First-principles data

r2SCAN predicts that Al6P5As in C222, no. 21 has a calculated smallest direct gap of 1.871 eV.

SevenNet-l3i5 (machine-learned potential) gives Rb2NaAgTiSe4 in C222, no. 21 a volume of 33 Å³/atom.